First-principles data

InAl3As4 (P-43m), Ir(In), chemically ordered alloy by r2SCAN meta-GGA => nearest-neighbour distance d_NN of Ir (neighbour: As), charge +2 2.40 angstrom, displacement of Ir from the lattice site in charge state +2 0.02 angstrom, nearest-neighbour distance d_NN of Ir (neighbour: As), charge +1 2.41 angstrom, displacement of Ir from the lattice site in charge state +1 0.06 angstrom